CaRuCoSi2 (space group I-4m2), neutral Co interstitial, 25-atom cell, from the pure elements by AM05 (remark: doubtful: it includes the strain energy of another functional's geometry) => E_form 1.44 eV
NbPd₉Al₂ (space group P4/mmm), v_Nb⁰ defect, 48-atom supercell, referenced to the pure elements by r2SCAN meta-GGA (remark: doubtful: the cells may differ in a second way, such as a distortion that only some of them made, so their differences needn't come from the stated change) => E_form 2.58 eV
Li₁₄P₂N₆O₃ (space group P3̄), v_Li⁰ defect (9-fold site), 25-atom supercell, referenced to the pure elements by MACE-MPA-0 (machine-learned potential) => E_form 0.84 eV
KICl2 (space group C2/c), neutral K interstitial, 32-atom cell, from the pure elements by WC (remark: doubtful: it includes the strain energy of another functional's geometry) => E_form -2.10 eV